## Au3Ag7Sn in P3m1, neutral Au antisite on the Ag site (next to 7 Ag, 2 Au and 2 Sn), 33-atom cell, from the pure elements
r2SCAN+SOC results
remark: doubtful: it includes the strain energy of another functional's geometry
defect formation energy: -0.16 eV